barium magnesium chloride (Ba2MgCl6) (space group P-31m) by r²SCAN0 → volume per atom 30.9 Å³ per atom
Bi2HfO2(O2)Se (space group Pc) by r²SCAN+rVV10 → volume per atom 17.4 Å³ per atom